Calculated properties

Task: estimate the r2SCAN+SOC result for p-type carriers in Ca3AsN (Pnma, No. 62).
Answer: absolute Seebeck coefficient S(T = 300 K) at doping level N = 1e+18 cm⁻³ 438 μV/K, absolute Seebeck coefficient S(T = 300 K) at doping level N = 1e+19 cm⁻³ 252 μV/K, absolute Seebeck coefficient S(T = 300 K) at doping level N = 1e+20 cm⁻³ 111 μV/K and absolute Seebeck coefficient S(T = 300 K) at doping level N = 1e+21 cm⁻³ 37 μV/K